DFT results

orthorhombic NiPtAl₂O₈ (#47)
functional: r2SCAN+SOC
D(E) averaged from about 0.4 eV below to about 0.4 eV above EF: 0.458 states/eV per atom

rhombohedral Ru₂FeAl (#166), manganese-for-iron substitution, 1/8 substitution
functional: DFT-PBEsol
D(E) averaged from about 0.4 eV below to about 0.4 eV above EF: 0.681 states/eV per atom
spin polarization near the Fermi level: -0.33 %
total magnetization of the cell: 0.778 μB
largest on-site spin moment: 2.734 μB

tetragonal TiV₂Sn (#131)
functional: DFT-PBEsol
D(E) averaged from about 0.4 eV below to about 0.4 eV above EF: 1.374 states/eV per atom

monoclinic La₅YIn₆ (#12), neutral lanthanum-site vacancy (site 1 of 3), supercell of 24 atoms
functional: r2SCAN+SOC
D(E) averaged from about 0.4 eV below to about 0.4 eV above EF: 0.736 states/eV per atom

YMnC2 (P63/mmc)
functional: SCAN+rVV10
D(E) averaged from about 0.4 eV below to about 0.4 eV above EF: 0.335 states/eV per atom
spin polarization near the Fermi level: 17.25 %
largest on-site spin moment: 2.802 μB

rhombohedral CaHfSb₂ (#166)
functional: revTPSS
D(E) averaged from about 0.4 eV below to about 0.4 eV above EF: 0.252 states/eV per atom

cubic Ca₆InO₈ (#225)
functional: BEEF-vdW
D(E) averaged from about 0.4 eV below to about 0.4 eV above EF: 0.708 states/eV per atom

B2 CoAl, arsenic-for-aluminum substitution, with 12.5% arsenic
functional: DFT-r2SCAN
D(E) averaged from about 0.4 eV below to about 0.4 eV above EF: 0.387 states/eV per atom
spin polarization near the Fermi level: 44.78 %
total magnetization of the cell: 3.748 μB
largest on-site spin moment: 0.585 μB

orthorhombic PtAu₄Ag (#36), neutral antisite silver on the gold sublattice (next to 3 Ag, 7 Au and 2 Pt), supercell of 36 atoms
functional: v2-sregTM
D(E) averaged from about 0.4 eV below to about 0.4 eV above EF: 0.348 states/eV per atom

Sn3Ge2Si7 (Cm), As substituting for Ge (next to 4 Si), 1 in 6
functional: rev-vdW-DF2
D(E) averaged from about 0.4 eV below to about 0.4 eV above EF: 0.207 states/eV per atom

orthorhombic CaAuZn₂Ga (#42)
functional: DFT-PBEsol
D(E) averaged from about 0.4 eV below to about 0.4 eV above EF: 0.444 states/eV per atom
Voigt–Reuss–Hill shear modulus: 17.69 GPa
Young's modulus (Voigt–Reuss–Hill average): 49.11 GPa
Poisson's ratio (Hill): 0.388
longitudinal wave velocity of the polycrystalline aggregate: 3.565 km s⁻¹
transverse elastic wave velocity in the polycrystal: 1.523 km s⁻¹

A15 Mo₃Ir
functional: DFT-r2SCAN
D(E) averaged from about 0.4 eV below to about 0.4 eV above EF: 1.050 states/eV per atom

tetragonal Ba₂ScPd₄Sb₃ (#115), neutral antimony-site vacancy (4-fold site), supercell of 30 atoms
functional: DFT-r2SCAN
D(E) averaged from about 0.4 eV below to about 0.4 eV above EF: 0.603 states/eV per atom

monoclinic Sr₂MgPt₂Sn₃ (#8), bismuth-for-tin substitution (site 3 of 3), 1/12 substitution
functional: DFT-PBEsol
D(E) averaged from about 0.4 eV below to about 0.4 eV above EF: 0.386 states/eV per atom

Mg2Sc2Pt3 (R-3m)
functional: DFT-HSE06
D(E) averaged from about 0.4 eV below to about 0.4 eV above EF: 0.416 states/eV per atom

tetragonal HfFe₄Al₈ (#139)
functional: N12
D(E) averaged from about 0.4 eV below to about 0.4 eV above EF: 0.563 states/eV per atom
spin polarization near the Fermi level: -18.12 %
largest on-site spin moment: 1.196 μB

tetragonal Nb₈CN₄ (#123), chlorine-for-carbon substitution, 1/4 substitution
functional: DFT-PBEsol
D(E) averaged from about 0.4 eV below to about 0.4 eV above EF: 0.602 states/eV per atom

tetragonal Sc₂NiPtCu₂Sn₂ (#115)
functional: mBEEF
D(E) averaged from about 0.4 eV below to about 0.4 eV above EF: 0.355 states/eV per atom

hexagonal Mg₁₄MnBi (#187), neutral manganese self-interstitial, supercell of 32 atoms
functional: GAM
D(E) averaged from about 0.4 eV below to about 0.4 eV above EF: 0.514 states/eV per atom
spin polarization near the Fermi level: -22.03 %
total magnetization of the cell: 11.2 μB
largest on-site spin moment: 4.120 μB

monoclinic Ti₁₁Sb₅ (#5), bismuth-for-antimony substitution (site 1 of 2), 1/10 substitution
functional: rev-vdW-DF2
D(E) averaged from about 0.4 eV below to about 0.4 eV above EF: 1.075 states/eV per atom

trigonal Fe₂Te (#164), indium-for-iron substitution (10-fold site), 1/16 substitution
functional: DFT (LDA)
D(E) averaged from about 0.4 eV below to about 0.4 eV above EF: 1.054 states/eV per atom
spin polarization near the Fermi level: -22.83 %
total magnetization of the cell: 34.32 μB
largest on-site spin moment: 2.462 μB

monoclinic RuNi₄Si₁₀ (#12), platinum-for-nickel substitution (site 2 of 2), 1/12 substitution
functional: DFT (LDA)
D(E) averaged from about 0.4 eV below to about 0.4 eV above EF: 0.268 states/eV per atom

tetragonal ZrVGe (#139)
functional: DFT-PBEsol
D(E) averaged from about 0.4 eV below to about 0.4 eV above EF: 0.614 states/eV per atom

tetragonal Fr₂CuF₅ (#123)
functional: r2SCAN+D3(BJ)
remark: doubtful: the cell's symmetry or starting geometry may have kept it from a lower structure
D(E) averaged from about 0.4 eV below to about 0.4 eV above EF: 0.251 states/eV per atom
spin polarization near the Fermi level: 49.78 %

orthorhombic La₂Cu₄AlSn₃ (#21)
functional: optB88-vdW
D(E) averaged from about 0.4 eV below to about 0.4 eV above EF: 0.406 states/eV per atom

ZrNb5N6 (R32), neutral Nb vacancy (site 2 of 2), 48-atom cell
functional: r2SCAN+D3(BJ)-ATM+SOC
D(E) averaged from about 0.4 eV below to about 0.4 eV above EF: 0.272 states/eV per atom

tetragonal Nb₂MoGa₂ (#127)
functional: DFT (LDA)
D(E) averaged from about 0.4 eV below to about 0.4 eV above EF: 0.461 states/eV per atom

cubic MnAl₁₂ (#204)
functional: r2SCAN+rVV10
D(E) averaged from about 0.4 eV below to about 0.4 eV above EF: 0.282 states/eV per atom

cubic UNi₂Sn
functional: vdW-DF2
D(E) averaged from about 0.4 eV below to about 0.4 eV above EF: 1.600 states/eV per atom

trigonal Co₂AlSi₂ (#164), tin-for-aluminum substitution, 1/9 substitution
functional: rVV10
D(E) averaged from about 0.4 eV below to about 0.4 eV above EF: 0.328 states/eV per atom

Mg13Mn (C2/m)
functional: DFT-HSE06
remark: not the ground state
D(E) averaged from about 0.4 eV below to about 0.4 eV above EF: 0.327 states/eV per atom
spin polarization near the Fermi level: -10.27 %
largest on-site spin moment: 4.184 μB

Co2Pd3Ni2 (R3m), Cu substituting for Co (next to 6 Co and 6 Pd), 25% Cu
functional: DFT (LDA)
D(E) averaged from about 0.4 eV below to about 0.4 eV above EF: 1.248 states/eV per atom
spin polarization near the Fermi level: -54.01 %
total magnetization of the cell: 9.43 μB
largest on-site spin moment: 1.859 μB